Calculated properties

formula	case	functional	remark	result
GaN (space group P63mc) doped with 1.2×10²¹ cm⁻³ Se (2.78% of the N sublattice)	periodic neutral impurities, r2SCAN lattice of the undoped host, spin-orbit coupling neglected	HSE06 on r2SCAN geometries	not checked against measurements	Fermi level position above the CBM (pristine host, same electron density, compensating jellium) 1.370 eV
GaN (space group P6_3mc) doped with 9.2×10²⁰ cm⁻³ of Si replacing 2.08% of the Ga atoms	periodic neutral impurities, r2SCAN lattice of the undoped host, spin-orbit coupling neglected	TASK on r2SCAN geometries	not checked against measurements	rigid-band Fermi level above the CBM of the pristine host at the same electron density 1.155 eV; density of states at E_F with the host bands unperturbed and E_F shifted to give the same electron concentration 1.6e+21 per eV per cm³
diamond-structure Ge (Fd-3m) in which Bi replaces 1.56% of the atoms (N_Bi = 6.8×10²⁰ cm⁻³)	periodic dopants in the neutral charge state, undoped r2SCAN lattice vectors, spin-orbit effects omitted, bottom of the conduction band taken at L	HSE06 on r2SCAN geometries	not checked against measurements; the sampled k-points may miss some valleys	Fermi level position above the CBM (pristine host, same electron density, compensating jellium) 0.406 eV
4H polytype of SiC (P6₃mc) in which arsenic occupies 1.56% of the carbon sites (7.6×10²⁰ dopants per cm³)	periodic supercell, dopant charge state q = 0, h site next to 4 Si, undoped r2SCAN cell parameters, site point group 3m, SOC not included	TASK on r2SCAN geometries	not checked against measurements; another form is close in energy, and other methods may prefer it	Fermi level position above the CBM (pristine host, same electron density, compensating jellium) 0.337 eV
SiGe (space group F-43m) doped with 3.7×10²⁰ cm⁻³ Bi occupying 1.56% of the Si sublattice	ordered alloy phase, periodic dopants in the neutral charge state, undoped r2SCAN lattice vectors, spin-orbit effects omitted	HSE06 on r2SCAN geometries	not checked against measurements	Fermi level position above the CBM (pristine host, same electron density, compensating jellium) 0.156 eV
crystalline InGaZnO₄ (R3m) at a substitutional Si doping level of 3.1×10²¹/cm³ (Zn-site fraction 25%)	crystalline, separate Ga and Zn layers, periodic dopants (q = 0), undoped r2SCAN cell, w/o SOC	TASK on r2SCAN geometries	not checked against measurements	rigid-band Fermi level above the CBM of the pristine host at the same electron density 2.621 eV; density of states at E_F with the host bands unperturbed and E_F shifted to give the same electron concentration 5.4e+21 per eV per cm³
crystalline InGaZnO₄ (R3m) at a substitutional Si doping level of 3.1×10²¹/cm³ (In-site fraction 25%)	crystalline, separate Ga and Zn layers, periodic dopants (q = 0), undoped r2SCAN cell, w/o SOC	LAK on r2SCAN geometries	not checked against measurements	rigid-band Fermi level above the CBM of the pristine host at the same electron density 1.952 eV; density of states at E_F with the host bands unperturbed and E_F shifted to give the same electron concentration 3.4e+21 per eV per cm³
Sn-doped InAs (F-43m, 6.25% of In sites substituted, 1.1×10²¹ cm⁻³)	periodically arranged neutral impurities, cell dimensions from r2SCAN+rVV10 for the undoped crystal, no spin-orbit interaction	HSE06 on r2SCAN geometries	not checked against measurements; the sampled k-points may miss some valleys	E_F relative to the CB edge 1.439 eV
4H-SiC (P63mc) with P on 2.08% of the Si sites (1.0×10²¹ cm⁻³)	periodic array of neutral dopants, site beside 4 C (quasi-cubic), at the undoped r2SCAN lattice, site symmetry 3m, no spin-orbit coupling	LAK on r2SCAN geometries	not checked against measurements; another form is close in energy, and other methods may prefer it	E_F relative to the CB edge 0.322 eV
InAs (space group F-43m) doped with 2.8×10²⁰ cm⁻³ Sn occupying 1.56% of the In sublattice	periodically arranged neutral impurities, cell dimensions from r2SCAN+rVV10 for the undoped crystal, no spin-orbit interaction	LAK on r2SCAN geometries	not checked against measurements; the Fermi level is uncertain; the sampled k-points may miss some valleys	E_F relative to the CB edge 1.068 eV
SnO₂ (P42/mnm) doped on the Sn site at an atomic ratio Sb/(Sb + Sn) = 2.08% (5.7×10²⁰ cm⁻³)	periodic neutral impurities, r2SCAN lattice of the undoped host, spin-orbit coupling neglected	TASK on r2SCAN geometries	not checked against measurements	rigid-band Fermi level above the CBM of the pristine host at the same electron density 0.827 eV; density of states at E_F with the host bands unperturbed and E_F shifted to give the same electron concentration 1.2e+21 per eV per cm³
GaAs (space group F-43m) doped with 8.1×10²⁰ cm⁻³ Te occupying 3.7% of the As sublattice	periodic neutral impurities, r2SCAN lattice of the undoped host, spin-orbit coupling neglected	HSE06 on r2SCAN geometries	not checked against measurements; the sampled k-points may miss some valleys	E_F relative to the CB edge 0.748 eV
monoclinic Ga₂O₃ (β phase, C2/m) with a substitutional Zr density of 9.5×10²⁰/cm³ (2.5% of the Ga lattice sites)	ordered neutral dopants, site CN = 6 (O neighbors), undoped-host lattice (r2SCAN), w/o SOC	TASK on r2SCAN geometries	not checked against measurements	E_F relative to the CB edge 0.944 eV
Bi-doped 4H-SiC (P6₃mc, 1.0×10²¹ cm⁻³, 2.08% of C sites substituted)	periodic supercell, dopant charge state q = 0, h site next to 4 Si, undoped r2SCAN cell parameters, site point group 3m, SOC not included	HSE06 on r2SCAN geometries	not checked against measurements; another form is close in energy, and other methods may prefer it	Fermi level position above the CBM (pristine host, same electron density, compensating jellium) 0.334 eV
InGaZnO4 (R3m) with Si on 4% of the In sites (4.9×10²⁰ cm⁻³)	crystal with Ga and Zn in separate layers, periodic array of neutral dopants, at the undoped r2SCAN lattice, no spin-orbit coupling	LAK on r2SCAN geometries	not checked against measurements	E_F relative to the CB edge 0.759 eV
GaAs (F-43m) with Se on 3.12% of the As sites (6.9×10²⁰ cm⁻³)	periodic array of neutral dopants, at the undoped r2SCAN lattice, no spin-orbit coupling	TASK on r2SCAN geometries	not checked against measurements; the sampled k-points may miss some valleys	Fermi level position above the CBM (pristine host, same electron density, compensating jellium) 0.654 eV